Computed values

NbZrHfSe<sub>6</sub> (No. 156) / PBEsol / mean atomic volume: 22 A^3/atom
RhIrTa<sub>6</sub> (No. 200) / AM05 / E<sub>form</sub>: -0.4 eV atom⁻¹